- bare monoclinic ZrO2(-111), ordered monolayer of the phosphonic acid C4H11O3P (R-PO(OH)2 → RPO3H* + H*, R = butyl, H* on a surface anion), 4.51 molecules per nm², 2 per cell: rev-vdW-DF2 (remark: a proton has passed between the heads, so the equation gives their average form) tail gauche bond count 0 per cell, mean molecule–substrate bond count 1.5 per molecule, average adsorbate–substrate bond length d(O–Zr) 2.18 Å
- gaseous WI2, name: tungsten diiodide: binary-encounter-Bethe (BEB) theory on Hartree-Fock orbitals with an ωB97M-V threshold (remark: not checked against measurements; Hartree-Fock's electronic state may differ from DFT's) maximum total electron-impact ionization cross section 15.5 Å², position of the maximum in the electron ionisation cross-section 56 eV
- gas-phase reaction Hf(CH3O)(MeCp)2(CH3) → Hf(MeCp)2(CH3) + CH3O: a collision-limit estimate on ωB97M(2)//PBE0-D3(BJ) with Lindemann falloff (remark: not checked against measurements) upper bound on the rate constant as log10(k/s⁻¹), 300 °C, 100 Pa N2 -21.6
- 4H-silicon carbide (P63mc), interstitial iron (Fe_i), 4H polytype, charge 0, spin 1, about C3v symmetry, nucleus: Fe with 4 C at 1.83 to 2.05 Å and 6 Si at 2.21 to 2.33 Å, part of the defect and with the most spin: HSE06 hybrid DFT (remark: transition-metal guests' couplings missed their lab check; the orbital term is left out, and may be large) isotropic hyperfine constant a of iron-57 -13.1 MHz, axial component T of the ⁵⁷Fe hyperfine tensor (A∥ = a_iso + 2T) 3.69 MHz
- an O vacancy with added H near the interface of amorphous HfO2 on amorphous InGaZnO4, 1.0 Å into the amorphous InGaZnO4 from interface 1: HISS (remark: one site in one model; one charge is only metastable; the glass itself may hold the carrier; the same calculation in HSE06 missed its lab check) (0/-1) charge transition level above the a-InGaZnO4 VBM 3.62 eV
- β-silicon nitride, manganese replacing silicon (Mn_Si), charge -1, spin 2, about Cs symmetry, nucleus: Si with 4 N at 1.67 to 1.75 Å, 3.08 Å from the atom with the most spin, mean of 4 alike: r²SCAN on HSE06 geometries (remark: the isotropic part lacks core polarization) isotropic ²⁹Si hyperfine parameter A_iso -5.26 MHz, b(²⁹Si) (A∥ = a + 2b) -0.55 MHz
- bare Mo(110) surface, MoCl5 adsorbed on a full inhibitor layer of ethanol (bound by EtOH → C2H5O* + ½ H2; 5.9 per nm²), supercell area of 1.54 nm²: transition-state theory on optB88-vdW//r²SCAN+rVV10 (remark: not checked against measurements; the adsorbed precursor is ionized, so this holds only at about one per cell; with estimated vibrations) Ea(molecular desorption, 400 °C) in the Arrhenius rate law 2.25 eV, log10(k_des/s⁻¹) for molecular desorption at 250 °C -4.9, log10(k_des/s⁻¹) for molecular desorption at 400 °C 0.0, log10(k_des/s⁻¹) for molecular desorption at 550 °C 3.0
- Hf0.5Zr0.5O2:Ce (Pca2₁, Ce on 12.5% of cation sites), (001) film, +2% biaxial strain, one Hf14Zr14Ce4O64 SQS: DFT-LDA (remark: not checked against measurements) average clamped static dielectric constant 27.7, κ along the surface normal of the film (static, fixed strain) 28.7, ⟨ε∞⟩ 5.68, static relative permittivity εr along the long axis a at constant strain 23.8, ε22^S (static) 30.6, κ along the polar axis c (static, fixed strain) 28.7